CoPd, slab model of the (0001) surface, about 8 Å thick ({111} on the underlying cubic axes)
functional: PBEsol
D(E) averaged from about 0.2 eV below to about 0.2 eV above EF: 1.073 states/eV per atom
spin polarization around the Fermi energy: -59.29 %
largest atomic spin magnetic moment: 1.883 μ_B

K2Ag2GeSe4 in Fddd, (001) surface, 10.7 Å film
functional: PBEsol
EA: 3.39 eV

rhombohedral LiSc2NbO6 in R3, rhombohedral, neutral Sc vacancy defect (Vac_Sc) (site 2 of 2), 40-atom cell, from the pure elements
functional: PBEsol
energy of formation: 13.66 eV

Ag(311) surface, 8.6 Å film
functional: r2SCAN
mean distance to the closest neighbouring atom: 2.827 angstrom
z_max − z_min of the slab's atomic positions: 7.201 angstrom
shortest interatomic distance: 2.818 angstrom

tetragonal Ti3Mo2Ni in P4/mmm, tetragonal, neutral Ti vacancy defect (Vac_Ti) (8-fold site), 24-atom cell, from the pure elements
functional: PBEsol
energy of formation: 4.01 eV

rhombohedral Hf2RuAl3 in R-3m, rhombohedral
functional: rev-vdW-DF2
D(E) averaged from about 0.4 eV below to about 0.4 eV above EF: 0.771 states/eV per atom

hexagonal Sc3C2Sb in P6_3/mmc, hexagonal, Hf substituting for Sc (Hf_Sc) (3-fold site), 1 in 18
functional: PBEsol
remark: doubtful: the cells may differ in a second way, such as a distortion that only some of them made, so their differences needn't come from the stated change
energy of substitution: -1.15 eV

Hf2Zr2SnS10 in C2/m
functional: HISS
calculated Eg (direct): 2.372 eV
harmonic average of the effective mass of holes over crystal directions: 0.821 m_e

CuGeNO in Pmc21, (110) surface, 8.4 Å film
functional: r2SCAN
E_surf: 1.40 J/m2

HfZrSe3Te in Pm, neutral Te vacancy (next to 2 Hf and 1 Zr), 24-atom cell, from the pure elements
functional: HSE06+D3(BJ)
remark: doubtful: it includes the strain energy of another functional's geometry
energy of formation: 3.54 eV

orthorhombic WMoS3Se in Pmc2_1, orthorhombic, Cl substituting for S (Cl_S) (site 3 of 3), 1 in 12
functional: r2SCAN
remark: doubtful: it includes the strain energy of another functional's geometry
energy of substitution: 1.20 eV

trigonal Ga7AlN8 in P3m1, trigonal, Mg substituting for Ga (Mg_Ga) (site 2 of 7), 14.3% Mg
functional: r2SCAN
total spin moment ms of the cell: 0.903 μ_B
largest atomic spin magnetic moment: 0.687 μ_B

rhombohedral Hf5TiN6 in R32, rhombohedral, Zr substituting for Hf (Zr_Hf) (site 1 of 2), 1 in 20
functional: r2SCAN
a: 5.393 angstrom
c-axis lattice parameter: 16.18 angstrom
average distance from the dopant site to its 6 nearest neighbors: 2.274 angstrom
relative variation of the volume per atom: 0.162 %

KLiSO4 in P63, Cl substituting for O (2-fold site), 1 in 24
functional: SevenNet-0 (machine-learned potential)
energy of substitution: 2.34 eV

Zr2Ti2SeS7 in Cm
functional: r2SCAN+D3(BJ)
average nearest-neighbor distance around Se (CN = 3): 2.606 angstrom
average nearest-neighbor distance around S (CN = 3): 2.494 angstrom

trigonal Cu8In3Sn in P3m1, trigonal, neutral In vacancy defect (Vac_In) (next to 12 Cu and 4 In), 36-atom cell
functional: SOGGA
D(E) averaged from about 0.4 eV below to about 0.4 eV above EF: 0.290 states/eV per atom

hexagonal Y6AlSb2 in P-62m, hexagonal
functional: r2SCAN
calculated energy band gap: 0.00 eV

orthorhombic BaSr2Pd(001) surface in Cmcm, orthorhombic, 20.7 Å film
functional: HSE12s
D(E) averaged from about 0.2 eV below to about 0.2 eV above EF: 0.640 states/eV per atom

tetragonal LaZnSi in I-4m2, tetragonal, neutral La vacancy defect (Vac_La) (next to 8 Si and 4 Zn), 30-atom cell
functional: r2SCAN+SOC
D(E) averaged from about 0.4 eV below to about 0.4 eV above EF: 0.496 states/eV per atom

tetragonal Al3AsSb2 in I-4m2, tetragonal
functional: HSE06
calculated Eg (direct): 1.598 eV

cubic Rb2PdI6 in Fm-3m, cubic
functional: HSEsol
calculated Eg (direct): 0.527 eV

In4S2Se3Te, neutral Se vacancy defect (Vac_Se) (site 2 of 3) in a sheet, 20-atom cell
functional: HSE06
calculated largest Eg near the Fermi energy: 1.129 eV
calculated energy of the lowest unoccupied state relative to the highest occupied state: 1.129 eV

orthorhombic Hf3P in Cmcm, orthorhombic, neutral P vacancy defect (Vac_P), 24-atom cell, Hf-rich
functional: r2SCAN
energy of formation: 1.37 eV

tetragonal Zr2Nb2Pd(101) surface in I4/mmm, tetragonal, 13.1 Å film
functional: BEEF-vdW
D(E) averaged from about 0.2 eV below to about 0.2 eV above EF: 1.043 states/eV per atom